crystal, symmetry, system, theory, remark, result
ScSeCl, -, "neutral Se vacancy in a sheet, 36-atom cell", HSE12, doubtful, net spin magnetisation per cell 2 μB
gahnite (zinc aluminate), -, "Zr_Zn defect, site fraction 1/8", r²SCAN, "doubtful: the moment doesn't fit the electron count, so bands are partly filled on this k-mesh", net spin magnetisation per cell 1.832 μB; maximum site-projected spin moment 0.786 μB
Ga2SeS, -, "Bi substituting for Se in a sheet, 1 in 8", GGA-PBEsol, "doubtful: the moment doesn't fit the electron count, so bands are partly filled on this k-mesh", net spin magnetisation per cell 0.555 μB; maximum site-projected spin moment 0.121 μB
Br2O5Sb4, "P21/c, no. 14", "neutral V_Sb defect (3-fold site), 44-atom supercell", r²SCAN, -, net spin magnetisation per cell 1 μB; maximum site-projected spin moment 0.174 μB
C2ClCsN2Ni, "I4/mmm, no. 139", "Au_Ni defect (next to 4 C), site fraction 1/4", r²SCAN, doubtful, net spin magnetisation per cell 3.001 μB
RhTi2, "I4/mmm, no. 139", "Mn_Ti defect, site fraction 1/18", GGA-PBEsol, doubtful, net spin magnetisation per cell 1.84 μB
orthorhombic copper metagermanate, -, "Mn_Cu defect, site fraction 1/6", r²SCAN, not the ground state, net spin magnetisation per cell 8.029 μB; maximum site-projected spin moment 3.442 μB
barium zinc diphosphate, "P-1, no. 2", "Rb_Ba defect, site fraction 1/4", r²SCAN, -, net spin magnetisation per cell 1 μB; maximum site-projected spin moment 0.075 μB
Al2B3N6Sc, "Cm, no. 8", "Ge_Al defect (site 2 of 2), site fraction 1/6", r²SCAN+rVV10, -, net spin magnetisation per cell 1 μB; maximum site-projected spin moment 0.183 μB
BrPoSc, "Pmmn, no. 59", "neutral Po_Sc defect, 24-atom supercell", revPBE0, doubtful, net spin magnetisation per cell 1 μB
Cd25Fe2S27, Imm2, close pair, HISS, -, net spin magnetisation per cell 8 μB; maximum site-projected spin moment 3.662 μB
wurtzite ZnS, P63mc, "Na substituting for Zn, 1 in 18", HSE, doubtful, net spin magnetisation per cell 0.250 μB; maximum site-projected spin moment 0.029 μB
Mn2O6Ti, "P-31m, no. 162", "neutral V_O defect, 27-atom supercell", GGA-PBEsol, "not the ground state; doubtful: the moment doesn't fit the electron count, so bands are partly filled on this k-mesh", net spin magnetisation per cell 19.82 μB; maximum site-projected spin moment 3.005 μB
Cl3MoS, "P-1, no. 2", "P_S defect, site fraction 1/8", rVV10, -, net spin magnetisation per cell 7 μB; maximum site-projected spin moment 0.733 μB
As5Ga7P2, "I-4m2, no. 119", "neutral V_As defect (site 2 of 3), 28-atom supercell", DFT-LDA, doubtful, net spin magnetisation per cell 0.128 μB; maximum site-projected spin moment 0.011 μB
Cs2Li4AsSb, Pmm2, "neutral Sb vacancy, 32-atom cell", GGA-PBEsol, "doubtful: the moment doesn't fit the electron count, so bands are partly filled on this k-mesh", net spin magnetisation per cell 0.506 μB; maximum site-projected spin moment 0.015 μB